Within HSE06, Ba2UTiS6 in C2/m, monoclinic is found to have a calculated minimum vertical gap between the valence and conduction bands of 1.07 eV.

Within r²SCAN, La3Y7 in C2/m is found to have a mean atomic volume of 34.6 Å3/atom.

Within r²SCAN, Sr2PdGe2 in C2/m is found to have a shortest Ge–Ge distance of 2.43 Å, a distance between the nearest palladium and germanium atoms of 2.55 Å and a distance between the nearest strontium and germanium atoms of 3.18 Å.

La2YIn in I4/mmm, tetragonal was studied in r²SCAN, where its per-atom electron population of the occupied In(5s) states equals 1.2, its indium 5s band centre (filled states only, Fermi level at zero) equals -5.41 eV, its per-atom electron population of the occupied In(5p) states equals 2.2 and its indium 5p band centre (filled states only, Fermi level at zero) equals -1.48 eV.